| formula | space group | system | theory | remark | result |
|---|---|---|---|---|---|
| Ta3V2Mo3(010) slab | Immm | slab thickness = 6.7 Å | GGA-PBEsol | - | density of states within about 0.2 eV of the Fermi level 0.998 states/eV per atom |
| Nb2B3(001) slab | Cmcm | slab thickness = 7.8 Å | optPBE-vdW | - | density of states within about 0.2 eV of the Fermi level 0.305 states/eV per atom |
| Mg4Cu5Zn(110) slab | P4/mmm | slab thickness = 6.5 Å | vdW-DF2 | doubtful | density of states within about 0.2 eV of the Fermi level 0.315 states/eV per atom |
| Ti2TaZn6 | P6/mmm | - | GGA-PBEsol | - | density of states within about 0.2 eV of the Fermi level 0.735 states/eV per atom; shear modulus (Hill average) 85.97 GPa; Young's modulus (Hill average) 212.4 GPa; elastic constant C11 259.3 GPa; elastic constant C12 76.69 GPa; elastic constant C13 80.21 GPa |
| ZrRh5Al4(110) slab | P4/mmm | slab thickness = 8.4 Å | vdW-DF3-opt1 | - | density of states within about 0.2 eV of the Fermi level 0.558 states/eV per atom |
| Fe4ZnGa(010) slab | C2/m | slab thickness = 8.1 Å | GGA-PBEsol | - | density of states within about 0.2 eV of the Fermi level 0.712 states/eV per atom; spin polarisation near the Fermi level -21.25 %; largest spin moment on one atom 2.519 μB |
| RhPt4 | - | (110)-oriented film, ~9 Å slab cut parallel to the {210} planes of the cubic parent structure | PBEsol+SOC | - | density of states within about 0.2 eV of the Fermi level 1.617 states/eV per atom |
| VMo4GeSi2 | I4/mcm | (101) surface, 10.8 Å film | BLYP | - | density of states within about 0.2 eV of the Fermi level 0.822 states/eV per atom |
| SrHg3 | P63/mmc | - | GGA-PBEsol | - | density of states within about 0.2 eV of the Fermi level 0.462 states/eV per atom |
| AgBrCl | P21/m | - | HSE06+D3(BJ) | - | density of states within about 0.2 eV of the Fermi level 0.617 states/eV per atom |
| trititanium aluminide | Pmmn | - | BLYP | - | density of states within about 0.2 eV of the Fermi level 0.991 states/eV per atom |
| AgCu2Al(110) slab | P4mm | slab thickness = 8.7 Å | r²SCAN | - | density of states within about 0.2 eV of the Fermi level 0.351 states/eV per atom |